First-principles data

P2Se5 (Fdd2), -1.2% biaxial strain in the (100) plane; DFT (PBEsol); a-axis lattice constant: 10.14 Å; length of lattice vector b: 22.19 Å; unit cell dimension c: 6.801 Å; crystallographic density Dx: 3.966 g/cc; mean nearest-neighbour (NN) spacing: 2.174 Å; distance from selenium to the closest atom in its first coordination shell: 2.086 Å
Ag2CoCu (P-6m2, No. 187), +1% biaxial (0001) strain at constant perpendicular cell length; WC; electronic density of states near the Fermi level (within about 0.2 eV): 0.801 states/eV per atom; ⟨vF⟩: 4.063 10⁵ m/s; spin polarization P close to the Fermi level: -61.22 %; largest local spin magnetic moment μ_spin: 1.915 μ_B